Q: What does DFT (r2SCAN) give for the (11-20) surface of PbSnO3 (R-3) (10.9 Å film)?
A: The EA is 3.20 eV.

Task: estimate the r²SCAN+D3(BJ) result for a sheet of TiSn2Pt2Se10 (C2/m) (1 layer).
Answer: mean nearest-neighbor separation 2.558 Å, z_max − z_min of the atomic positions 3.183 Å, lattice parameter along the a axis 3.724 Å and cell parameter along the b axis 32.19 Å

Task: estimate the hybrid DFT (HSE06) result for Bi substituting for Ca in CaAg2Se2 (P-3m1) (1 in 6).
Answer: computed maximum gap around the Fermi energy 1.707 eV and computed ε(lowest unoccupied) − ε(highest occupied) 0.000 eV

Task: estimate the hybrid DFT (HSE06) result for NbCr₂Se₆ (niobium chromium selenide) (C2/m, No. 12) (remark: doubtful: it includes the strain energy of another functional's geometry).
Answer: formation energy -0.74 eV per atom